{"formula": "aluminum antimonide (AlSb)", "sg": "F-43m", "case": "Sn_{Al}", "xc": "DD-RSH-CAM", "distance from the Sn atom to its nearest neighbour, Sb (charge 0) [Å]": 2.84, "displacement of the Sn atom from the lattice site (charge 0) [Å]": 0.06, "distance from the Sn atom to its nearest neighbour, Sb (charge -1) [Å]": 2.83, "displacement of the Sn atom from the lattice site (charge -1) [Å]": 1.67}